Pt-Co-Al compound Pt$_{2}$CoAl in No. 123 | DFT (PBEsol) | elastic modulus C$_{12}$ 192.1 GPa | elastic modulus C$_{13}$ 174.0 GPa | elastic modulus C$_{33}$ 316.8 GPa | elastic modulus C$_{44}$ 119.4 GPa | largest on-site spin moment 1.526 Bohr magnetons | Poisson's ratio ν$_{H}$ in the Hill approximation 0.305